Computed values

We ran LAK with a full core hole on r²SCAN geometries on an O atom (neighbours Zn at 1.89 Å (which has 4 O), Zn at 1.96 Å (4 O), In at 2.09 Å (5 O), Zn at 2.19 Å (5 O); 2.5 Å from the defect) at an O vacancy (charge +2; the missing O was bonded to 3 In and 1 Zn; nearest metals In at 2.1 Å, In at 2.4 Å, Zn at 2.5 Å, In at 2.8 Å and Zn at 3.1 Å) in amorphous In-Ga-Zn oxide (In:Ga:Zn = 2:1:1) (1 eV broadening, energy scale calibrated to ZnO's measured peak) (remark: such values missed their lab check; a learned potential made the glass; includes a lasting rearrangement of the glass) and found that its energy of the 5th of 5 peaks in the oxygen K-edge X-ray absorption spectrum is 547.1 eV. When an O atom (bonded to 2 In and 1 Ga; 3.98 Å from the defect) at an O vacancy (charge +2; the missing O was bonded to 2 Ga and 1 Zn; nearest metals Ga at 1.9 Å, Zn at 1.9 Å, Ga at 2.0 Å, Zn at 3.2 Å and Zn at 3.3 Å) in amorphous InGaZnO4 (cooled at 3 K/ps) is calculated with DFT-r2SCAN (remark: not checked against measurements; a learned potential made the glass; without the cell's charged background, about 0.2 eV higher per unit of positive charge; with the core hole its sign may differ), the initial-state O 1s binding energy relative to the average for oxygen in the defect-free film is 0.13 eV and the ΔE<sub>B</sub>(O 1s, initial state) with respect to the same site in the defect-free cell is 0.14 eV. When the reaction Ge2H6 → GeH2(GeH3)* + H* on clean Si<sub>0.5</sub>Ge<sub>0.5</sub>(100)-p(2×2) with buckled dimers (slab cell with a surface area of 1.22 nm²) is calculated with r²SCAN+rVV10 (remark: this method missed its lab check on barriers; a lower path may exist; one random arrangement of the alloy), the E<sub>a</sub> from the adsorbed state is 0.24 eV and the saddle-point energy relative to the isolated reactants is -0.47 eV. When H scission step AlH<sub>2</sub>(N(CH<sub>3</sub>)<sub>3</sub>)* → AlH(N(CH<sub>3</sub>)<sub>3</sub>)* + H* on the Al termination of Al<sub>3</sub>Ta(110) is calculated with r²SCAN+rVV10//rev-vdW-DF2 (remark: this method puts whole depositions too far uphill), the reaction energy with each species adsorbed separately is 0.71 eV. We ran LDA on rescaled PBEsol geometries on the (310) surface of molybdenum disilicide (MoSi<sub>2</sub>) (C11b structure, unreconstructed, vicinal to (110)) (remark: not checked against measurements) and found that its WF is 4.78 eV. When an O atom (in C4H10AlO; bonded to C and Al, and to Rh of the surface) of reacted AlMe2(OiPr) (split into C4H10AlO (on Rh) and CH3 (on Rh)) on pristine Rh(111) (1.01 nm⁻² coverage) is calculated with PBEsol ΔSCF on r²SCAN+rVV10 geometries (remark: its lab check passed, but had no case like this; other products may be lower), the oxygen 1s electron binding energy below the Fermi level after calibration against a single experimental peak is 531.06 eV. When SiCl<sub>2</sub>I(ads) → SiClI(ads) + Cl(ads) on C54-TiSi<sub>2</sub>(131) (Si/Ti termination, a < b < c) is calculated with rev-vdW-DF2 (remark: not checked against measurements), the reaction energy with each species adsorbed separately is -1.14 eV. We ran r²SCAN+rVV10//rev-vdW-DF2 on the reaction SiCl2* → SiCl* + Cl* on Si-terminated IrSi(011) (axes b < a < c) (remark: not checked against measurements) and found that its reaction energy with each species adsorbed separately is -0.03 eV. When an In atom (bonded to 5 O; 3.50 Å from the defect) at an O vacancy (charge +2; the missing O was bonded to 3 In; nearest metals In at 2.1 Å, In at 2.6 Å, In at 3.4 Å, In at 3.5 Å and In at 3.5 Å) in amorphous InZnO_x (In/Zn = 2/1) is calculated with DFT-r2SCAN (remark: such values missed their lab check, which had only other elements; a learned potential made the glass), the indium-115 quadrupolar coupling C_Q is -206 MHz and the electric field gradient asymmetry parameter is 0.24. When a Si atom (bonded to 1 H at 1.49 Å and 3 Si at 2.33 to 2.35 Å; 0.7 Å into the Si from the Si/SiO2 interface at the channel's upper face) in a stack of HfO<sub>2</sub>-on-SiO<sub>2</sub> dielectric stack on the (110) surface of silicon is calculated with PBEsol ΔSCF on HSE06 geometries (remark: atoms' shifts narrowly missed their lab check; one small model of the interface; the frozen core made Si's shifts 12% too large in test molecules), the Si 2p chemical shift from the average binding energy in the bulk-like region of the elemental Si is -0.04 eV, the Si 2p binding-energy shift in the initial-state approximation, referenced to the mean line inside the silicon is -0.35 eV and the final-state part of the Si 2p CLS (vs. Si interior mean) is 0.31 eV. We ran ωB97M-V//PBE0-D3(BJ) on the gas-phase reaction B(NEtMe)3 + H2O → B(NEtMe)2(OH) + HNEtMe (remark: not checked against measurements) and found that its ΔH(298 K) of reaction is -29.0 kJ mol⁻¹, its reaction free energy at 298 K and 1 bar is -44 kJ mol⁻¹, its reaction free energy at 500 K and 1 bar is -55 kJ mol⁻¹ and its reaction free energy at 700 K and 1 bar is -65 kJ mol⁻¹. When rock salt GaN with Sc on 50% of the cation sites (stress-free, one quasi-random Ga24Sc24N48 cell) is calculated with HSE06 on r²SCAN+rVV10 geometries (remark: not checked against measurements), the valence-band-edge shift from the wurtzite phase, referenced to the anions is 0.78 eV and the conduction band minimum relative to that of the wurtzite phase, anion-aligned is -0.68 eV. When an O atom (neighbours Ga at 1.82 Å (which has 4 O), In at 2.19 Å (6 O), In at 2.31 Å (6 O), In at 2.41 Å (6 O)) in amorphous InGaO_x (In/Ga = 3/1) (quenched sample no. 3, free of defects) is calculated with r²SCAN ΔSCF (remark: not checked against measurements; a learned potential made the glass), the XPS chemical shift ΔE<sub>b</sub> of the O 1s level relative to its mean in the defect-free film is 0.50 eV. We ran HISS on a Si dangling bond (backed by two O and one Si) near the interface of SiO2 on Si0.75Ge0.25(110) strained to Si (1.4 Å into the amorphous SiO2 from interface 1, total charge 0, reaction: Si• + NH3 → Si-NH2 + H) (remark: one path at one site in one model; the released atom ends up bonded, not free; an end point may not be fully relaxed; more than one step, with one saddle converged; not checked against measurements) and found that its forward barrier height is 0.19 eV. We ran ωB97M-V//ωB97X-D3(BJ) on gaseous Ni(O2CH) (name: (formato)nickel) (remark: a ground state's spin is unsure) and found that its anion relaxation energy (E<sub>relaxed</sub> − E<sub>neutral</sub> geometry) is -0.05 eV. When the reaction Ru(chd)* + O* → Ru(cyclo[CH2CHCHCHCHCH])* + OH* on Ru(0001) (chd: 1,3-cyclohexadiene) is calculated with harmonic transition-state theory on optB88-vdW//rev-vdW-DF2 (remark: the same calculation in rev-vdW-DF2 missed its lab check on barriers), the log10 of the forward rate constant in site⁻¹ s⁻¹ at 200 °C and unit coverages is -0.2, the log10 of the forward rate constant in site⁻¹ s⁻¹ at 300 °C and unit coverages is 2.2, the log10 of the forward rate constant in site⁻¹ s⁻¹ at 400 °C and unit coverages is 3.8 and the log10(k<sub>rev</sub>/s⁻¹) at 300 °C, per site at unit coverages is 5.4.